Simulation summary

rutile TiO2 in P42/mnm, vacancy of O next to a vacancy of Ti, charge -1, spin 1/2, about C1 symmetry, nucleus: Ti with 6 O at 1.84 to 2.15 Å, 3.23 Å from the atom with the most spin by r2SCAN on HSE06 geometries (remark: this charge is never the stable one; in a test radical the isotropic part was over 25% off the all-electron value) -> isotropic hyperfine parameter a for ⁴⁷Ti 1.00 MHz, ⁴⁷Ti anisotropic hyperfine coupling b (A∥ = a + 2b) -0.14 MHz
cluster of 6 Pt atoms on the bare TaC(100) surface, most stable configuration found, no reaction with the surface by DFT (PBEsol) (remark: the same calculation in r2SCAN+rVV10 missed its lab check; a larger cell may hold a lower, longer shape) -> E_(N−1) + E1 − EN (adsorbed clusters and isolated adatom) 0.68 eV
β-trisilicon tetranitride, interstitial oxygen atom complexed with an aluminum-on-silicon substitution, charge 0, spin 1/2, about C1 symmetry, nucleus: N with 1 O at 1.44 Å, 2 Si at 1.78 to 1.81 Å and 1 Al at 1.99 Å, 1.44 Å from the atom with the most spin by r2SCAN on HSE06 geometries (remark: in a test radical the isotropic part was over 25% off the all-electron value) -> ¹⁴N isotropic hyperfine coupling constant 3.21 MHz, b(¹⁴N) in A∥ = a + 2b 3.37 MHz
(Gd, Ta) co-doped monoclinic HfO2 (P21/c) with 6.25% Gd and 6.25% Ta on the cation sites, fully relaxed Hf28Gd2Ta2O64 supercell, one special quasi-random structure by HSE06 on r2SCAN+rVV10 geometries (remark: not checked against measurements; 4f levels left out) -> offset of the highest occupied level from that of the polar Pca2_1 phase, aligned at the anions 0.02 eV, conduction-band offset relative to the polar Pca21 phase (anion-aligned) -0.12 eV
the reaction Ru(tmm)* → Ru(CH2C(CH)CH2)* + H* on Ru/Si-terminated CsCl-type RuSi(110), tmm: trimethylenemethane by harmonic transition-state theory on rev-vdW-DF2 (remark: this method missed its lab check on barriers) -> log10 of the rate constant of the forward reaction in s⁻¹ at 200 °C 2.8, log10 of the rate constant of the forward reaction in s⁻¹ at 300 °C 4.6, log10 of the rate constant of the forward reaction in s⁻¹ at 400 °C 5.8, log10 of the reverse rate coefficient in s⁻¹ per surface site at 300 °C, for unit coverages of the reacting species 5.7
amorphous SiO2/monolayer MoS2 stack, mean line of the regular Mo atoms inside the monolayer MoS2 in a stack by HSE06 ΔSCF on HSE06+D3(BJ) geometries (remark: one small model of the interface) -> core-level Mo 3d5/2 binding energy (from the valence band maximum of monolayer MoS2, calibrated to one measured line) 228.38 eV
C15 NaPt2 in Fd-3m, r2SCAN structure by r2SCAN with spin–orbit coupling + Boltzmann transport with a constant relaxation time (remark: the same calculation in r2SCAN missed its lab check on Hall coefficients for a constant mean free path) -> normal Hall coefficient at 295 K (low field, negative for n-type conduction) 2.86 ×10⁻¹⁰ m³/C
layer of adsorbed CH3O on Ni/Si-terminated NiSi(010) (lattice parameters b < a < c), supercell area of 1.16 nm² by rev-vdW-DF2 (remark: the surface itself rearranges) -> work function at a coverage of 8.7 per nm² 3.27 eV, Δq_Bader per adsorbate (mean, negative for electron gain) at 8.7 nm⁻² -0.81 e, work function at a coverage of 9.5 per nm² 3.21 eV, Δq_Bader per adsorbate (mean, negative for electron gain) at 9.5 nm⁻² -0.81 e
Cl adsorbed on the clean a-HfO2 surface, adsorbate loading of 0.84 per nm² by RPBE-D3//r2SCAN+rVV10 (remark: not checked against measurements; one small patch, and a learned potential made the glass) -> adsorption energy, negative when adsorption is favourable -1.52 eV, adsorption energy E_ads, with ½ E(Cl2) as the adsorbate reference -0.22 eV
AlH2F on Al/Ni-terminated NiAl(110) by detailed balance with unit sticking on r2SCAN+rVV10//rev-vdW-DF2 (remark: the same calculation in rev-vdW-DF2 missed its lab check on binding energies) -> log10 of the rate constant for desorption in s⁻¹ at 200 °C -7.8, log10 of the rate constant for desorption in s⁻¹ at 300 °C -3.5, log10 of the rate constant for desorption in s⁻¹ at 400 °C -0.5
interstitial H at the Si-terminated CoSi2(111)–Ta-terminated WC-type TaN(0001) coincidence boundary, area per solute 0.86 nm², supercell with 7:12 surface cells, rotation angle 10.9°, in-plane strains in TaN of -2.2% and -2.2% by DFT (r2SCAN) (remark: not checked against measurements; an idealized interface, with no sites tried inside the TaN; the conductor would break within itself first) -> free-surface segregation energy from an interstitial site in bulk CoSi2 (negative if bound), solute on the CoSi2 fracture surface -1.44 eV
fluorite-type cobalt disilicide, phosphorus-on-silicon substitution by DFT (r2SCAN) (remark: not checked against measurements) -> principal value of the isotropic elastic dipole tensor, P (positive = expansive) -1.3 eV